cubic yttria (Ia-3, #206), Si incorporated on the Y sublattice, 6-fold O-coordinated Y site, mean distance 2.28 Å, total magnetic moment 0 μB for q = -1 and 1 μB for q = -2, metastable configuration for q = -2 / HISS (remark: it has rearranged away from the named sites; such values missed their lab check) / structural relaxation energy of the q = -1 state from the atomic positions of the q = -2 state: 1.36 eV / Huang–Rhys factor in charge state -1, starting from the geometry of charge state -2: 36 / effective harmonic phonon energy of the q = -1 potential energy curve in the -1/-2 configuration coordinate diagram: 33 meV / effective harmonic phonon energy of the q = -2 potential energy curve in the -1/-2 configuration coordinate diagram: 33 meV
Ni(cyclo[C(CHCH₃)CHCHCHCH]) adsorbed on Al-terminated NiAl(100) / rev-vdW-DF2 / sum of net atomic Bader charges over the adsorbate: -2.97 e / work function change upon adsorption at one adsorbate per 1.0 nm²: -0.43 eV / highest harmonic wavenumber of the adsorbate: 3111 1/cm
amorphous InGaZnO4 (cooled at 270 K/ps), hydroxyl's H at interstitial H (charge -1; with two electrons trapped on metals) / HSE06 on r²SCAN geometries (remark: such values missed their lab check, which had only other elements; a learned potential made the glass; some sites may ionize in a larger cell; some sites aren't minima in HSE06; most sites include a lasting rearrangement of the glass; most sites are probably less stable than at charge +1) / arithmetic mean of the ²H C_Q magnitudes at 34 sites: 0.246 MHz / smallest ²H NMR quadrupolar coupling magnitude C_Q in a set of 34 sites: 0.105 MHz / largest absolute ²H quadrupole coupling constant C_Q among 34 sites: 0.319 MHz / ²H C_Q magnitude std. dev. (1σ, 34 sites): 0.053 MHz
an As dangling bond (backed by one As, one Ga and one In) with added SH near the interface of Al2O3 on As-terminated In0.5Ga0.5As(001), 1.3 Å into the In0.5Ga0.5As from interface 2, the lower As-terminated (001) face of In0.5Ga0.5As against Al2O3 / HSE (remark: one site in one model; the site was built around H, so may be tight; a lower structure may be missing; the passivant also bonds to other atoms; a nearby site is lower; a lower state of another sort isn't counted; not checked against measurements) / Eb (positive if bound) relative to an isolated SH radical at fixed charge 0: 2.08 eV / ΔEb (positive if bound) relative to a free SH radical for EF = E_VBM(In₀.₅Ga₀.₅As): 1.91 eV / ΔEb (positive if bound) vs. free •SH, EF = (E_VBM + E_CBM)/2 of In₀.₅Ga₀.₅As: 1.65 eV / Eb(SH) relative to the isolated SH radical, Eb > 0 if bound, EF = EC of In₀.₅Ga₀.₅As: 1.39 eV
reaction HBr* → Br* + H* on Sc/Si-terminated ScSi(010) (axes c < a < b) / rev-vdW-DF2 (remark: this method missed its lab check; the saddle is mainly another motion than the bond's breaking) / forward barrier Ea,fwd, referenced to the adsorbed reactant: 0.03 eV / apparent activation barrier, referenced to the gas-phase reactant: -0.44 eV
freestanding (-111)-oriented monoclinic ZrO₂ (P21/c) thin film with a thickness of 6 cation layers, with 2 H2O taken up on each face, doped with 1 Ge for Zr per 44 Å² cell, dopants in the middle layers / r²SCAN+rVV10 (remark: not checked against measurements) / mean effective co-ordination number of germanium: 5.6 / average bond length around germanium: 1.924 Å / average Bader charge on the germanium atoms: 2.50 e / avg. bond-vector change (far from dopants): 0.05 Å
gaseous TiPh(OMe)3, name: trimethoxo(phenyl)titanium / binary-encounter-Bethe (BEB) theory on G0W0 levels//ωB97X-D3(BJ) (remark: not checked against measurements) / total electron-impact ionization cross section at 70 eV: 33.3 Å² / total electron-impact ionization cross section at 100 eV: 32.6 Å² / total electron-impact ionization cross section at 200 eV: 26.3 Å² / total electron-impact ionization cross section at 500 eV: 15.6 Å² / total electron-impact ionization cross section at 1000 eV: 9.51 Å²
Ru thermal ALD process [RuCl₂(CO)₃]2/Zn(C₂H₅)₂ on Ru(0001), doses: 10 Pa for 2 s then 100 Pa for 10 s, with 5 s purges / a mean-field microkinetic model on r²SCAN+rVV10//rev-vdW-DF2 (worse than guessing on published processes) (remark: this model missed its lab check; the model has no sink for the precursor's carbon, so any that stays limits growth; the cycles deposit an excess of the co-reactant's metal, with solid C favoured; the co-reactant alone keeps depositing its own metal; not yet steady) / net Ru growth per cycle at 100 °C: 0.11 atoms/nm²
the reaction BH3* → BH2* + H* on Rh(211) precovered with 1.7 acac per nm², 1.78 nm² cell, acac: acetylacetonate / harmonic transition-state theory on r²SCAN+rVV10//rev-vdW-DF2 (remark: the same calculation in rev-vdW-DF2 missed its lab check on clean surfaces' barriers; an adsorbed state may be short-lived; the slab's lower magnetic state isn't used) / log10 of the backward rate constant in site⁻¹ s⁻¹ at 300 °C and unit coverages: 7.8
the second transition state in the aqueous oxidation of the Si-H bond of SiH(SiH3)F-H (a cluster model of silicon) by HO2⁻, 3 further explicit waters, etchant at 1 mol/L, multistep oxidation; at this point: H-O forms, Si-H breaks, O-O breaks and H transfer / ωB97M-V/SMD//B3LYP-D4 (remark: probably too high, as this functional overestimates saddles with a long O-O bond) / WBI(Si–H_leaving): 0.52 / q_IAO(central Si): 1.05 e / IAO charge on the leaving H: -0.14 e
perovskite BaTiO₃ with 1 Zn and 2 Nb both substituting for Ti per 8 formula units, T = 0 K, single domain, strain fixed at the zero-stress geometry, most favorable configuration found, SG Cm, pseudocubic a ≤ b ≤ c / GGA-PBEsol (remark: the same calculation in r2SCAN+rVV10 missed its lab check; the cell is polar, so this may be a frozen ferroelectric's response) / mean static relative permittivity: 73.5 / static dielectric constant along a: 116 / b-axis static dielectric constant: 52.3 / static dielectric constant along c: 52.3
Mg and Zr co-doped wurtzite GaN (16.7% and 16.7% of cation sites, respectively), (0001) epitaxial film, -2% biaxial strain, alloy modeled by one Ga₃₂Mg₈Zr₈N₄₈ SQS, polarization reversal of 48 formula units along the lowest path found without constraints / r²SCAN+rVV10 (remark: not checked against measurements) / ΔEsw (switching barrier): 90.0 meV per formula unit
gas-phase conversion of Ru(OH)₂F₃ to Ru(OH)₃F₂ via protonolysis by H₂O with release of HF / transition-state theory with Eckart tunneling on PW6B95-D3(BJ)//ωB97X-D3(BJ) (remark: the same calculation in ωB97M-V missed its lab check on rates) / log10 rate constant (cm3 molecule-1 s-1, 100 °C, high-P limit): -15.2 / log10 rate constant (cm3 molecule-1 s-1, 200 °C, high-P limit): -14.9 / log10 rate constant (cm3 molecule-1 s-1, 300 °C, high-P limit): -14.6 / log10 rate constant (cm3 molecule-1 s-1, 400 °C, high-P limit): -14.4
nickel disilicide (NiSi₂) (Fm-3m, #225), vacancy-assisted Y migration, Ni-site substitutional–vacancy pair, vacancy also on the Ni site / optB86b-vdW on r²SCAN geometries (remark: not checked against measurements; the host rearranges differently round the pair and the lone vacancy; in the lowest pair an atom of Si has filled the Ni vacancy and left its own site empty) / vacancy–solute binding energy, positive for attraction: 2.52 eV
amorphous multicomponent oxide with In, Ga and Zn cations in a mole ratio of 3:2:1, In atom (bonded to 6 O; 3.03 Å from the defect) at interstitial H (charge +1; as a hydroxyl; nearest metals In at 2.5 Å, Zn at 2.5 Å, Zn at 2.8 Å, In at 2.9 Å and In at 3.0 Å) / r²SCAN (remark: such values missed their lab check, which had only other elements; a learned potential made the glass) / ¹¹⁵In quadrupolar coupling constant C_Q: 209 MHz / EFG tensor asymmetry: 0.47
germanium monotelluride (GeTe) (R3m, #160), mode I cleavage on (0001), polar rhombohedral structure, cut between atomic planes 2.24 Å apart, with Ge outermost on one side and Te on the other / r²SCAN+rVV10 on r²SCAN geometries (remark: not checked against measurements) / peak cohesive stress in unrelaxed cleavage, approximated by the stress at r2SCAN's peak-stress opening: 3.51 GPa
bare β-Ga2O3(010), ordered monolayer of the thiol C4H10S (R-SH → RS* + H*, R = butyl, H* on a surface anion) / rev-vdW-DF2 (remark: this kind of calculation missed its lab check) / surface coverage that minimizes the energy per molecule (out of 1.46, 2.91 and 4.37): 1.46 molecules/nm²
lutetium-doped Hf₀.₅Zr₀.₅O₂ in the polar Pca2_1 phase, Lu on 6.25% of cation sites with compensating V_O on 1.56% of O sites, (111) epitaxial film, -2% biaxial strain, alloy modeled by one Hf₁₅Zr₁₅Lu₂O₆₃ SQS, polarization reversal of 32 formula units along the lowest path found without constraints / HSE06 on r²SCAN+rVV10 geometries (remark: not checked against measurements) / ΔEsw (switching barrier): 35.7 meV per formula unit
magnesia (MgO), Li incorporated on the Mg sublattice, q = 0, S = 1/2, near-C4v symmetry / HSE (remark: HSE06, which gave the structure, may spread the hole too far) / total lithium spin population: 0.00 electrons / total magnesium spin population: -0.03 electrons / total oxygen spin population: 1.03 electrons
c-boron arsenide, C incorporated on the As sublattice complexed with Be incorporated on the B sublattice, most favourable atomic arrangement for each defect charge / HSE (remark: a charge isn't stable at this strain; not checked against measurements) / ΔEf at +2% biaxial strain in the (001) plane, lowest-energy defect orientation, q = 0: 189 meV
(111) face of bare aluminum, ordered monolayer of the carboxylic acid C8H8O2 (R-COOH → RCOO* + ½ H2, R = benzyl), 4.15 molecules per square nanometre, with 2 in the computational cell / r²SCAN+rVV10 on rev-vdW-DF2 geometries (remark: this kind of calculation missed its lab check; such changes were mostly too negative; a thicker slab binds a little more weakly) / Φ_coated − Φ_uncoated: -1.37 eV
aqueous-phase germanium–silicon bond oxidation of Ge(SiH₃)₃-SiH₃ (a model cluster for SiGe) with H₂O₂ as the oxidant and F⁻ present, 3 extra waters included explicitly, relative to the preassociated etchant at 1 M, multistep oxidation path / LC-ωPBE-D3(BJ)/SMD//B3LYP-D4 (remark: this method missed its lab check) / G(reactant complex) − G(separated reactants) at 25 °C: 19.6 kJ mol⁻¹ / ΔG‡(TS1) vs. separated reactants (Si–F formation, 25 °C): 55.9 kJ mol⁻¹ / Gibbs free energy of the intermediate (bond intact) relative to the separated reactants at 25 °C: 42.2 kJ mol⁻¹ / Gibbs energy of the second transition state relative to the separated reactants (Ge-O forms, Si-O forms, Ge-Si breaks and O-O breaks, 25 °C): 125.5 kJ/mol / Gibbs energy ΔG of the post-reactive complex relative to the reactants at infinite separation (25 °C): -363.1 kJ mol⁻¹
the reaction SiH3Cl* → SiH2Cl* + H* on Si-terminated CoSi2(111) precovered with 5.4 Co per nm², 1.12 nm² cell / harmonic transition-state theory on optB88-vdW//rev-vdW-DF2 (remark: the same calculation in rev-vdW-DF2 missed its lab check on clean surfaces' barriers; DFT didn't follow the whole path) / log10 of the backward rate constant in site⁻¹ s⁻¹ at 300 °C and unit coverages: 11.8 / log10 of the reaction probability per gas-surface collision at 300 °C: 0.0
hexagonal boron nitride, B vacancy defect complexed with C incorporated on the B sublattice, at the measured lattice, charge 0, spin 1, about Cs symmetry, nucleus: B with 3 N at 1.40 to 1.46 Å, 1.4 Å from the atom with the most spin / HSE (remark: not fully relaxed) / ¹¹B quadrupolar coupling constant CQ: 3.52 MHz / asymmetry parameter of the electric-field-gradient (EFG) tensor: 0.18 / Voronoi spin population of the atom: 0.003 electrons / l = 0 projected spin population in the atom's PAW sphere: -0.002 electrons / net p-electron spin within the atom's projector augmented-wave sphere: -0.005 electrons
freestanding (001)-oriented monoclinic Hf₀.₅Zr₀.₅O₂ (P21/c) thin film with a thickness of 6 cation layers, planes alternating Hf and Zr, 2×1 in-plane supercell, unpassivated, 2 La substituting Hf plus 1 O vacancy per 53 Å² surface cell, dopants in the second cation layer from the lower-vacuum-level face of the undoped film / LDA on r²SCAN+rVV10 geometries (remark: not checked against measurements; the doped film is only metastable) / ΔE_sol(La) (hex. La₂O₃ in, monoclinic HfO₂ out): 0.395 eV per La / change in vacuum level difference upon doping (initially higher-E_vac face minus initially lower-E_vac face): 0.76 eV
amorphous multicomponent oxide with In, Ga and Zn cations in a mole ratio of 1:1:2, O atom (bonded to 2 Ga and 2 Zn; to 1 In, 1 Ga and 2 Zn without the defect; 2.94 Å from the defect) at interstitial H (charge -1; as a hydroxyl; nearest metals Zn at 2.4 Å, In at 2.6 Å, In at 2.7 Å, Ga at 2.9 Å and Zn at 2.9 Å) / LAK on r²SCAN geometries (remark: such values missed their lab check; a learned potential made the glass; it may ionize in a larger cell; metals trap two of the electrons, and in HSE06 such forms are almost never as stable as charge +1; includes a lasting rearrangement of the glass) / ¹⁷O quadrupolar coupling constant C_Q: 2.32 MHz
gaseous Pd(OH)(dmap), name: (1-dimethylamino-2-propoxo)(hydroxo)palladium / ωB97M-V without VV10//ωB97X-D3(BJ) / μ: 4.59 D
substitutional carbon (C_O) near the interface in an amorphous SiO₂-on-InGaZnO₄ stack, both layers amorphous, 1.7 angstroms inside the InGaZnO₄ (amorphous) from interface 1 / TASK (remark: one site in one model; a metastable level in HSE06; the glass itself may hold the carrier; includes a wider rearrangement of the stack; an unsure charge correction; the same calculation in HSE06 missed its lab check) / thermodynamic transition level ε(+5/+4) relative to the valence band maximum of amorphous InGaZnO₄: 0.65 eV
1,1,1,5,5,5-hexafluoro-4-hydroxypent-3-en-2-one on clean Cu(100), molecular adsorbate, areal density 0.99 nm⁻² / vdW-DF2 / shortest adsorbate–surface C–Cu distance: 2.10 Å
Si₃Ge (P-4m2) with a substitutional C concentration of 1.9×10²⁰/cm³ (0.521% of Si lattice sites), ordered alloy, periodic array of neutral dopants, site next to 4 Si, undoped r2SCAN lattice, site symmetry -42m, no SOC / LAK on r²SCAN geometries (remark: the same calculation in HSE06 missed its lab check; another form is close in energy, and other methods may prefer it) / calculated change in the gap between the host-like VBM and CBM on doping: -0.007 eV
indium zinc oxide (amorphous, 1 In per 5 Zn), Zn atom (bonded to 4 O; 3.78 Å from the defect) at an O vacancy holding two H (charge +2; as one H on metal and a hydroxyl; the missing O was bonded to 2 In and 2 Zn; nearest metals Zn at 1.9 Å, Zn at 1.9 Å, In at 2.6 Å, In at 2.9 Å and Zn at 3.3 Å) / r²SCAN (remark: such values missed their lab check; a learned potential made the glass) / zinc-67 quadrupolar coupling C_Q: 14.4 MHz / EFG tensor asymmetry: 0.34
ordered Hf₀.₅Zr₀.₅O₂ (Pc, #7), W incorporated on the Hf sublattice complexed with N incorporated on the O sublattice, polar orthorhombic phase, Hf and Zr in alternate (001) planes, charge -1, spin 1, on the O site with 2 Hf and 2 Zr at a mean 2.19 Å, about C1 symmetry, nucleus: Zr with 6 O at 2.11 to 2.33 Å and 1 N at 2.18 Å, 3.35 Å from the atom with the most spin / r²SCAN on HSE06 geometries (remark: not checked against measurements) / e²qQ/h (⁹¹Zr): 28.8 MHz